We ran r2SCAN+rVV10 on ScCuAgSe3 (space group #63) and found that its NN Cu–Se separation is 2.39 Å, its NN Sc–Se separation is 2.68 Å and its NN Ag–Se separation is 2.84 Å.